First-principles data

Formula  System  Method  Remark  Energy (enthalpy) relative to AbBcBbA BcCaCcB stacking [meV per unit cell]  Vertical separation between the closest atomic planes of neighboring layers [Å]  Dipole potential step (upper vacuum relative to lower vacuum) [mV]
parallel bilayer of MoSi2N4 with its upper layer shifted 1/6 of the cell's long diagonal from AbBcBbA AbBcBbA stacking  under a vertical pressure of 4 GPa, sites lettered from the bottom, anions in capitals, AbBcBbA BcCaCcB is at 1/3  r2SCAN+rVV10  not checked against measurements  78.63  2.947  59.8